{"compound": "MoV3S6Se2", "space_group": "C2/m", "method": "PET-MAD-S 1.6 (machine-learned potential)", "volume [A^3/atom]": 17.9}
{"compound": "cubic MnRh2S4", "space_group": "#227", "method": "DFT (PBEsol)", "VRH shear modulus G [GPa]": 40.54, "modulus of elasticity (Hill average) [GPa]": 106.4, "highest spin moment of any atom [Bohr magnetons]": 3.661, "polycrystalline Poisson's ratio ν (Hill average)": 0.312, "longitudinal wave speed cL in a polycrystal [km/s]": 5.219}
{"compound": "orthorhombic In4Al3Sb4As3", "space_group": "#44", "method": "PET-OMat-S (machine-learned potential)", "ΔHf [eV per atom]": -0.18}
{"compound": "Be3CdHg3S7", "space_group": "R3m", "system": "+1% uniaxial strain along [0001], other dimensions held", "method": "HSE06 hybrid DFT", "theoretical VBM–CBM gap [eV]": 1.13}
{"compound": "MgSnAs2", "space_group": "Cm", "method": "PET-MAD-S 1.6 (machine-learned potential)", "bulk modulus K [GPa]": 47}
{"compound": "hexagonal Ag2B", "space_group": "#194", "method": "HSE06 hybrid DFT", "volume [A^3/atom]": 14.3}
{"compound": "CoPd2PtNi4", "space_group": "P4/mmm", "method": "DFT (PBEsol)", "volume [A^3/atom]": 12.2}
{"compound": "Ga2Si4O11", "space_group": "P-1", "system": "on the lattice of Al2Si4O11", "method": "HSE06+D3", "theoretical smallest direct gap [eV]": 5.749}
{"compound": "ε-Ag3Sn", "system": "(100) biaxial strain, ε = -1%", "method": "vdW-DF-C09", "DOS near EF (about ±0.2 eV) [states/eV per atom]": 0.275}
{"compound": "triclinic C10H16O5", "space_group": "#1", "system": "under 1 GPa", "method": "RS-DDH", "theoretical smallest direct gap [eV]": 9.365}
{"compound": "HgCd3Se2Te2", "space_group": "R3m", "method": "DFT (PBEsol)", "volume [A^3/atom]": 31.3}
{"compound": "rhombohedral TaV2N3", "space_group": "#155", "method": "DFT-LDA", "remark": "doubtful: it includes the strain energy of another functional's geometry", "ΔHf [eV per atom]": -1.57}
{"compound": "cubic TiRu2Si", "space_group": "#225", "system": "under uniaxial strain of -0.5% in the [110] direction", "method": "optB88-vdW", "volume [A^3/atom]": 13.6}
{"compound": "tetragonal Pb4ZnS4Te", "space_group": "#87", "method": "r2SCAN meta-GGA", "density [g cm⁻³]": 7.251, "mean nearest-neighbour distance [angstrom]": 2.688, "a [angstrom]": 9.430, "cell parameter along the c axis [angstrom]": 5.923, "⟨d⟩ from the Zn site to its 6 NNs [angstrom]": 2.718}
{"compound": "orthorhombic FePtNi14", "space_group": "#38", "system": "(100) plane strained biaxially by -2.25%, remaining dimensions unchanged", "method": "r2SCAN meta-GGA", "DOS near EF (about ±0.4 eV) [states/eV per atom]": 1.027, "spin polarisation near the Fermi level [%]": -73.38, "highest spin moment of any atom [Bohr magnetons]": 3.130, "energy relative to the unstrained structure [meV atom⁻¹]": 19.81, "mean in-plane stress (negative in compression) [GPa]": -13.49}
{"compound": "orthorhombic PbSi2Ge3", "space_group": "#22", "method": "r2SCAN meta-GGA", "density [g cm⁻³]": 5.481, "mean nearest-neighbour distance [angstrom]": 2.471}
{"compound": "Hf3Ta3Si4", "space_group": "Amm2", "method": "MS1", "volume [A^3/atom]": 16.5}
{"compound": "trigonal SnPbC2", "space_group": "#156", "method": "r2SCAN meta-GGA", "remark": "doubtful: it includes the strain energy of another functional's geometry", "ΔHf [eV per atom]": 1.14}
{"compound": "BeMg3S4", "space_group": "I-42m", "system": "on the lattice of BeCd3S4", "method": "mTASK", "electron band mass [m0]": 0.44}
{"compound": "Hf2SnS5Te", "space_group": "P3m1", "system": "+4.5% biaxial strain in the (0001) plane, other dimensions held", "method": "r2SCAN+D3(BJ)", "mean nearest-neighbour distance [angstrom]": 2.626, "shortest S nearest-neighbour distance [angstrom]": 2.548, "maximum distance from S to its first-shell neighbors [angstrom]": 2.628}
{"compound": "rhombohedral Li5HF4", "space_group": "#166", "system": "(0001) biaxial strain, ε = +1.5%", "method": "mBJ", "theoretical VBM–CBM gap [eV]": 8.91}
{"compound": "rhombohedral GaAl2B2As5", "space_group": "#160", "method": "DFT (PBEsol)", "ΔHf [eV per atom]": -0.05}
{"compound": "triclinic C10H24Cu2N4O8", "space_group": "#2", "system": "under 1 GPa", "method": "r2SCAN+D3(BJ)", "remark": "not the ground state; doubtful: two programs disagree under rVV10", "hole conductivity effective mass (directional harmonic mean) [m0]": 3.008, "highest spin moment of any atom [Bohr magnetons]": 0.640}
{"compound": "tetragonal PtRhNiAl3", "space_group": "#99", "method": "HSE06 hybrid DFT", "ΔHf [eV per atom]": -1.05}
{"compound": "orthorhombic LiCoN", "space_group": "#31", "method": "PBEsol+DMFT", "long-time d-shell moment in the paramagnet (maximum over sites) [Bohr magnetons]": 0.238, "maximum instantaneous local moment of a d shell [Bohr magnetons]": 1.564, "ratio of the quasiparticle effective mass to the band mass": 1.448}
{"compound": "Ti2NbMoS8", "space_group": "Pmm2", "system": "+2% uniaxial strain along [100]", "method": "HSE06 hybrid DFT", "DOS near EF (about ±0.4 eV) [states/eV per atom]": 0.165}
{"compound": "Mo2Ru7Co3", "space_group": "Pm", "system": "+4.5% shear strain between [100] and [010]", "method": "HSE06 hybrid DFT", "theoretical VBM–CBM gap [eV]": 0.00}
{"compound": "orthorhombic InAlSe3", "space_group": "#36", "system": "(010) biaxial strain, ε = -1.5%", "method": "HSE06+D3", "a [angstrom]": 3.859, "unit-cell parameter b [angstrom]": 20.82, "cell parameter along the c axis [angstrom]": 6.329, "density [g cm⁻³]": 4.946, "mean nearest-neighbour distance [angstrom]": 2.429, "shortest Al nearest-neighbour distance [angstrom]": 2.343}
{"compound": "CdZrF6", "space_group": "P-31c", "method": "HSE06 hybrid DFT", "a [angstrom]": 5.595, "cell parameter along the c axis [angstrom]": 10.22, "density [g cm⁻³]": 3.809, "mean nearest-neighbour distance [angstrom]": 2.042, "shortest Cd nearest-neighbour distance [angstrom]": 2.244, "maximum distance from Cd to its first-shell neighbors [angstrom]": 2.244}
{"compound": "rhombohedral RuCuO3", "space_group": "#148", "method": "DFT (PBEsol)", "DOS near EF (about ±0.2 eV) [states/eV per atom]": 0.701}
{"compound": "monoclinic Hf3ZrNi4Ga2Sb2", "space_group": "#5", "system": "under uniaxial strain of +1.2% in the [001] direction", "method": "HSE06 hybrid DFT", "maximum distance from Sb to its first-shell neighbors [angstrom]": 2.584, "average strain perpendicular to the loading direction [%]": -0.277}
{"compound": "hexagonal Mn3O", "space_group": "#182", "method": "DFT (PBEsol)", "remark": "not the ground state", "density [g cm⁻³]": 7.729, "mean nearest-neighbour distance [angstrom]": 1.918, "a [angstrom]": 4.592, "cell parameter along the c axis [angstrom]": 4.255, "⟨d⟩ from the O site to its 6 NNs [angstrom]": 1.918}